Simulation summary

AgCuLi₄Sb₂(101) surface (P4̄m2) was studied in r²SCAN+rVV10 (remark: may be polar), where its surface energy γ equals 0.65 J/m².

HgSiN₂ (I4̄2d) was studied in DD-RSH-CAM with spin-orbit coupling, where its calculated energy gap equals 1.88 eV.

CrPtLiO₄ (P4₁22) was studied in r²SCAN+U, where its magnetization M equals 0.00 Bohr magnetons per atom.

SrB2O4 (P63/mcm) was studied in r²SCAN+rVV10, where its lowest optical phonon frequency at Γ equals -71 cm^-1 and its maximum zone-center phonon frequency with LO-TO splitting equals 1604 cm^-1.

Within r²SCAN, W3B5 (P-62m) is found to have a crystal density of 13.49 g/cm³, a cohesive energy of 7.12 eV per atom and a total density of states (TDOS) at E_F of 0.305 per eV per atom.

ScSbO₄ (I4₁md) (temperature: 300) was studied in Boltzmann equation in r²SCAN, where its κ_l,avg at T = 300 K (r²SCAN) equals 19.6 W/(m·K), its smallest eigenvalue of the κ_L tensor at 300 K (r2SCAN-BTE) equals 18.40 W/(m·K), its r2SCAN Boltzmann-transport lattice thermal conductivity anisotropy (highest/lowest direction) at 300 K equals 1.20, its mean relative phonon linewidth at 300 K (BTE, r2SCAN) equals 1.09 % and its off-diagonal share of the lattice thermal conductivity at 300 K from r2SCAN Boltzmann transport equals 2.04 %.

NiHfGe2O7 (P1) was studied in r²SCAN, where its crystal density equals 5.99 g/cm³, its energy relative to competing phases equals 75 meV atom⁻¹ and its cohesive energy equals 5.71 eV per atom.

Within r²SCAN, Ge₃As₄(101) surface (I4̄2m) is found to have a surface energy γ of 0.66 J/m².

Be₅MgN₄ (R3m) was studied in r²SCAN, where its ΔH_f equals -1.15 eV per atom.

The (01-12) surface of NbW3 (R-3m) was studied in r²SCAN, where its surface energy γ equals 3.57 J/m².

TiSc₃N₄ (Pm3̄m) was studied in r²SCAN, where its crystal density equals 4.58 g/cm³, its energy relative to competing phases equals 23 meV atom⁻¹, its cohesive energy equals 6.59 eV per atom and its total density of states (TDOS) at E_F equals 0.16 per eV per atom.

WTaB₂ (I4̄m2) (spin-orbit: if heavy) was studied in Eliashberg theory (on r²SCAN's linear response, with PBEsol's spin-orbit correction), where its clean-limit coherence length (r2SCAN, with any SOC correction) equals 790 nm and its λ_ep⟨(ħω)²⟩ in r²SCAN, including any correction for spin–orbit coupling equals 674 meV².

Mg₉Sr₈Na₇ (P3̄m1) was studied in r²SCAN, at 300 K with vibrations, where its equilibrium volume at 300 K (r2SCAN + phonons) equals 38.36 Å^3/atom.

Within r²SCAN, with independent particles, Os₅NiRe₄ (Amm2) is found to have an Im(ñ) of the film at 365 nm of 3.91 and a real part of the film's complex refractive index at 365 nm of 4.10.

SbF (antimony monofluoride) (R3̄m) was studied in vdW-DF-cx, where its crystal density equals 6.10 g/cm³, its energy relative to competing phases equals 237 meV atom⁻¹ and its total density of states (TDOS) at E_F equals 0.04 per eV per atom.

Be₅Si₂N₆ (C222) was studied in HSE06, where its calculated direct gap E_g^dir equals 4.59 eV, its crystal density equals 3.15 g/cm³ and its energy relative to competing phases equals 65 meV atom⁻¹.

InZnCdOF₅ (P2₁/c) was studied in r²SCAN+rVV10, where its bulk modulus B equals 71 GPa.

Within r²SCAN+U, FeO2 (I-42d) is found to have a crystal density of 3.31 g/cm³ and an energy relative to competing phases of 449 meV atom⁻¹.

Sc7InSn4Se16 (R3m) was studied in r²SCAN+rVV10 with the gap of HSE06, with independent particles, where its Im(ñ) of the film at 365 nm equals 2.11 and its real part of the film's complex refractive index at 365 nm equals 4.27.

Within HSE06, MgCdZn2Te4 (I-42m) (carriers: both) is found to have a minimum vertical separation between the two lowest conduction bands near the CBM (HSE06, up to 5 eV) of 0.96 eV, a minimum effective mass of holes over all directions at the HSE06 level of 0.58 m_e, a maximum effective mass of holes over all directions with the HSE06 hybrid functional of 0.60 m_e, an assured HSE06 hole DOS effective mass of 0.60 m_e, a valence-band N_v*K* at the HSE06 level of 1.0 and an assured hole Fermi surface complexity factor (HSE06) of 1.0.

TiZnRbOF₅ (Imma) was studied in PBE0, where its calculated direct gap E_g^dir equals 5.77 eV, its crystal density equals 3.73 g/cm³ and its energy relative to competing phases equals 35 meV atom⁻¹.

GaZr3N2 (P63/mmc) was studied in r²SCAN, where its r2SCAN square-wire resistivity ρ (w = 8 nm, T = 300 K, any SOC correction included) equals 86.5 μΩ-cm, its electron Drude lifetime τ_D at T = 300 K from r2SCAN, with spin–orbit correction if any equals 7.8 fs, its r2SCAN Ziman electron-phonon resistivity at 77 K, SOC-corrected where applicable equals 7.63 μΩ-cm, its r²SCAN intraband plasma frequency with spin-orbit coupling correction, if any equals 3.04 eV, its d ln ρ_e-ph/dT at T = 300 K (r2SCAN, SOC-corrected where applicable) equals 0.408 % per K and its r2SCAN electrical resistivity anisotropy ratio (max/min, including any SOC correction) equals 1.01.

Ti₄Sc₂O₁₁ (C2/c) was studied in r²SCAN, where its ΔH_f equals -3.46 eV per atom.

Within r²SCAN, Zn₂RbSb₂ (P3̄m1) is found to have a magnetization M of 0.00 Bohr magnetons per atom.

MgLiAs (I4̄m2) was studied in r²SCAN, where its magnetization M equals 0.00 Bohr magnetons per atom.

CuNOF4 (Cc) was studied in BSE on r²SCAN, where its O K-edge linear dichroism equals 13.99 Mb and its redshift of the first oxygen K-edge peak from the conduction band onset by the Bethe-Salpeter equation equals 4.6 eV.

Cd₂Cs₂Te₃ (C2/c) (temperature: 300) was studied in r²SCAN+rVV10, where its r2SCAN Boltzmann-transport lattice thermal conductivity κ_l along the best-conducting direction at 300 K equals 0.47 W/(m·K), its mean κ_lat at 300 K with no phonon–isotope scattering (r2SCAN phonon BTE) equals 0.42 W/(m·K), its four-phonon contribution to the total scattering rate of heat-carrying phonons at 300 K (BTE, r2SCAN) equals 12.0 %, its thermal-conductivity-weighted median phonon mean free path at 300 K from r2SCAN BTE calculations equals 14.4 nm, its phononic thermal conductivity κ_ph parallel to the crystallographic a axis at 300 K from the BTE at the r2SCAN level equals 0.35 W/(m·K) and its κ_ph(300 K) parallel to b from the Peierls–Boltzmann equation at the r²SCAN level equals 0.47 W/(m·K).

Within r²SCAN, Rb2ZnGaAs2Br (I-4m2) is found to have a magnetization M of 0.00 Bohr magnetons per atom.

IrPSe (P213) was studied in r²SCAN+rVV10, where its magnetization M equals 0.00 Bohr magnetons per atom.

RbTeO₃ (Fm3̄m) was studied in r²SCAN, where its bulk modulus B equals 141 GPa.

CsB₂AsO₆ (Pna2₁) was studied in r²SCAN, where its ΔH_f equals -2.09 eV per atom.

Within r²SCAN+rVV10, ordered Ga₀.₂₅Al₀.₇₅Sb (I4̄2m) (temperature: 300) is found to have a r2SCAN Boltzmann-transport lattice thermal conductivity κ_l along the best-conducting direction at 300 K of 40.79 W/(m·K), a mean κ_lat at 300 K with no phonon–isotope scattering (r2SCAN phonon BTE) of 41.16 W/(m·K), a four-phonon contribution to the total scattering rate of heat-carrying phonons at 300 K (BTE, r2SCAN) of 16.8 %, a thermal-conductivity-weighted median phonon mean free path at 300 K from r2SCAN BTE calculations of 929.8 nm, a phononic thermal conductivity κ_ph parallel to the crystallographic a axis at 300 K from the BTE at the r2SCAN level of 40.79 W/(m·K) and a κ_ph(300 K) parallel to b from the Peierls–Boltzmann equation at the r²SCAN level of 40.79 W/(m·K).